Calculated properties

formula, symmetry, method, result
BaAu2GaGe, P4/nmm, r²SCAN, "electrons per atom (filled shells, Ba 5p) 6.0; band centre from the Fermi level (filled shells, Ba 5p) -13.60 eV; electrons per atom (filled shells, Au 5d) 9.6; band centre from the Fermi level (filled shells, Au 5d) -4.98 eV; electrons per atom (filled shells, Ga 4s) 1.5; band centre from the Fermi level (filled shells, Ga 4s) -6.31 eV"
La4Ir2Te, No. 166, r²SCAN+rVV10, unscreened plasma energy of free electrons 1.47 eV; least unscreened plasma energy over polarisations 1.10 eV; lowest plasmon 12.56 eV; sunlight absorbed by an opaque piece 52 %; daylight through a 10 nm film 47 %; width of hyperbolic range 0.00 eV
Zn3Fe2Al4O12, No. 12, r²SCAN+U shifted to the HSE06 gap, refractive index at long wavelengths 1.89; electronic permittivity 3.58; refractive index at 589 nm 1.93; birefringence at long wavelengths 0.059; birefringence at 589 nm 0.067; Abbe number 28
SrRuSi2, No. 11, r²SCAN, mean Bader charge (Sr) 1.33 e; mean Bader charge (Ru) -1.13 e; mean Bader charge (Si) -0.10 e
C38H30CuN4O4, No. 2, r²SCAN+rVV10, "electrons per atom (filled shells, N 2p) 3.4; band centre from the valence band top (filled shells, N 2p) -4.86 eV; electrons per atom (filled shells, H 1s) 0.7; band centre from the valence band top (filled shells, H 1s) -6.28 eV; electrons per atom (filled shells, Cu 3d) 9.3; band centre from the valence band top (filled shells, Cu 3d) -2.56 eV"
CoRh4Ge2, No. 166, r²SCAN, field gradient Vzz (Co) -0.08 ×10²¹ V/m²; field gradient's asymmetry (Co) 0.00; quadrupole coupling size (Co) 0.802 MHz; highest NQR line (Co) 0.172 MHz; field gradient Vzz (Ge) 0.67 ×10²¹ V/m²; field gradient's asymmetry (Ge) 0.00
safflorite (cobalt diarsenide), No. 58, r²SCAN, colour CIELAB (L*) 75; colour CIELAB (a*) 0.00; colour CIELAB (b*) -7; colour CIELAB (C*) 7
HgSn4Se8, No. 166, r²SCAN+rVV10, states at the Fermi level per eV per atom of its element (Hg 5d) 0.014; states at the Fermi level per eV per atom of its element (Sn 5s) 0.23; states at the Fermi level per eV per atom of its element (Sn 5p) 0.039; states at the Fermi level per eV per atom of its element (Se 4p) 0.21
Y12Ni6P, No. 204, r²SCAN, interband ε2 (0.5 eV) 37; interband ε2 (0.75 eV) 48; interband ε2 (1 eV) 35; interband ε2 (1.25 eV) 33; interband ε2 (1.5 eV) 18; interband ε2 (2 eV) 17
NbCoSi, No. 62, r²SCAN, elastic constant (C11) 407 GPa; elastic constant (C12) 160 GPa; elastic constant (C13) 134 GPa; elastic constant (C22) 365 GPa; elastic constant (C23) 175 GPa; elastic constant (C33) 409 GPa
MgTi3V5O16, No. 1, r²SCAN+U shifted to the HSE06 gap, refractive index at 589 nm (at 54° from c) 1.67; refractive index at 589 nm (at 44° from c) 2.29; refractive index at 589 nm (at 24° from b) 2.82
EuCuSb, No. 194, r²SCAN, mean Bader basin volume (Eu) 21.1 Å³; mean Bader basin volume (Cu) 18.9 Å³; mean Bader basin volume (Sb) 34.0 Å³
TiCd, No. 129, r²SCAN, states at the Fermi level 0.58 per eV per atom
Mn5FeO12, No. 12, r²SCAN+U+rVV10, "electrons per atom (filled shells, Mn 3d) 4.8; band centre from the valence band top (filled shells, Mn 3d) -4.01 eV; electrons per atom (filled shells, Fe 3d) 5.8; band centre from the valence band top (filled shells, Fe 3d) -3.90 eV; electrons per atom (filled shells, O 2p) 4.8; band centre from the valence band top (filled shells, O 2p) -3.06 eV"
Ti6VGa, No. 38, r²SCAN, volume 16.8 Å³ per atom
Sr9In3O2, No. 164, r²SCAN, "electrons per atom (filled shells, In 5s) 1.6; band centre from the Fermi level (filled shells, In 5s) -4.91 eV; electrons per atom (filled shells, In 5p) 3.6; band centre from the Fermi level (filled shells, In 5p) -0.80 eV; electrons per atom (filled shells, O 2p) 5.4; band centre from the Fermi level (filled shells, O 2p) -4.52 eV"
NaCuSbTe3, No. 11, r²SCAN+rVV10, calculated band gap with spin-orbit coupling 0.00 eV
C11H12Cl2, No. 2, r²SCAN+rVV10, energy above hull 349 meV/atom; cohesive energy 4.50 eV/atom; density 1.41 g/cm³
ZrCoAl4, No. 51, r²SCAN, colour CIELAB (L*) 77; colour CIELAB (a*) 3; colour CIELAB (b*) 2; colour CIELAB (C*) 4
K2BaPb4, No. 15, r²SCAN, "electrons per atom (filled shells, Pb 6p) 2.9; band centre from the Fermi level (filled shells, Pb 6p) -1.71 eV"
Y5Rh2Ga, No. 140, r²SCAN, net magnetic moment 0.07 μB per atom
Ta4CuB, No. 124, r²SCAN, interband ε2 (3 eV) 16; interband ε2 (5 eV) 11
Sc2ZnGe2, No. 127, r²SCAN, mean Bader basin volume (Sc) 11.9 Å³; mean Bader basin volume (Zn) 19.3 Å³; mean Bader basin volume (Ge) 23.7 Å³
Ni2GaP, No. 14, r²SCAN, mean interband ε2 from 800 to 2500 nm 32